First-principles data

- cubic O3SnSr [#221]: HSE06 calculated VBM–CBM gap 3.15 eV; vs experiment: O3SnSr (Pnma): optical gap 3.88 eV (298 K, direct allowed transition, undoped, UV-visible absorption)
- B82-AlZr2: r2SCAN atomic volume 20.6 Å³/atom
- L10 IrMn [#123]: r²SCAN+DMFT at 600 K with a fixed double counting spectral weight on magnetic ions normalised to the total at the poorer edge of the DMFT energy gap, assigned 0 if there is no gap or a broad band sets it 0.00 %, mean persistent Mn moment (DMFT) 2.34 μB
- GaN3Sr3 [#176]: r2SCAN calculated density 4.63 g/cm³, formation energy ΔE_cp relative to the most competing phases -30 meV atom⁻¹, cohesive energy 4.02 eV per atom; vs experiment: density 4.616 g/cm³ (hexagonal, 235 K, calculated from X-ray cell)